Simulation summary

With rev-vdW-DF2, we obtain for Ru(CH3NC(CH3)NCH2)* → Ru* + CH3NC(CH3)NCH2* on Ru(10-11) (remark: this method missed its lab check; an earlier saddle may be higher) an activation energy from the adsorbed reactant of 0.45 eV. With optB88-vdW//rev-vdW-DF2, we obtain for the decomposition of surface-bound HCN to surface-bound CH and nitrogen adatom on Ir(111) (remark: the same calculation in rev-vdW-DF2 missed its lab check) an activation energy from the adsorbed reactant of 0.93 eV and a transition-state energy referenced to the vapor-phase reactant of -0.34 eV. With RPBE//rev-vdW-DF2, we obtain for CoH(PF2)(PF3)* dissociation to Co(PF2)(PF3)* + H* on the CoAl(110) surface exposing both Al and Co an activation energy from the adsorbed reactant of 0.15 eV. Calculations on the reaction Mo((CH3)3CN)2(N(CH3)2)(NH2)* → Mo((CH3)3CN)2(NH2)* + N(CH3)2* on Mo/N-terminated β-Mo2N(001) with optB88-vdW//rev-vdW-DF2 (remark: the same calculation in rev-vdW-DF2 missed its lab check; the program warned about an electronic state) yield an activation energy from the adsorbed reactant of 1.20 eV.